CHCHCHCHCH/Cu(111) was studied in rev-vdW-DF2, where its d<sub>min</sub>(C–Cu), adsorbate C to surface Cu equals 1.98 Å, its d<sub>min</sub>(H–Cu), adsorbate H to surface Cu equals 1.84 Å and its maximum C-C bond length within the adsorbate equals 1.44 Å.